Computed values

With r2SCAN on r2SCAN+rVV10 geometries, we obtain for a surface Mo atom (bonded to 10 Mo, and to S of the adsorbate; level with the adsorbate-free surface's top heavy atom; one of 2 alike) beside reacted BuSH (split into C4H9S (on Mo) and H (on Mo)) on adsorbate-free Mo(110) (coverage 0.89 per nm²) (remark: other products may be lower) a ground-state Bader charge of Mo of 0.14 e and a Q<sub>Bader</sub> of Mo (final state, incl. core-hole charge) of -0.31 e.